Simulation summary

Compound  System  Functional  Remark  Result
O_i near the a-Al2O3/1L-MoS2 interface  0.4 Å into the monolayer MoS2 from interface 1, bonded to 1 S at charge 0, bonded to 2 Al + 1 H at charge -2  HSE06+D3(BJ)  one site in one model; one charge is only metastable; includes a wider rearrangement of the stack; the defect moves or rebonds away from this site; not converged with the cell's size; its depth differs with its charge; this method missed its lab check; includes rebonding  ΔQ (0/-2) 11.3 amu^½ Å
second intermediate that forms as the HF2⁻ ion splits the Si–N bond of an aqueous Si(NH2)2(OH)-NHSiH3 cluster used to model Si3N4  2 further explicit waters, etchant at 1 mol/L, associative path; at this point: adduct  ωB97M-V/SMD//B3LYP-D4  -  WBI of the Si–N bond to the leaving group 0.58; central Si atomic charge (IAO) 1.81 e; intrinsic atomic orbital (IAO) charge of the departing nitrogen -1.16 e